orthorhombic Ga$_2$PAs (Pmc2$_1$), under uniaxial strain of +2.4% in the [010] direction by HSE06@PBE => theoretical minimum direct band gap 1.365 eV [experimental value: GaP0.5As0.5 (alloy, F-43m): smallest direct gap 2.04 eV (polycrystal, 1e+17 carriers per cm³, 300 K, electroreflectance)]
trigonal Sc$_2$Ge$_2$Te$_5$ (P$\bar{3}$m1), under uniaxial strain of -1.5% in the [1$\bar{1}$00] direction by B3LYP => theoretical minimum direct band gap 1.501 eV
monoclinic La$_2$LuAlO$_6$ (C2/m), [001] axis strained by +1.6%, remaining dimensions unchanged by HSE06@PBE => theoretical minimum direct band gap 6.054 eV
rhombohedral Au$_3$SbS$_3$ (R3c) by LDA => theoretical minimum direct band gap 0.981 eV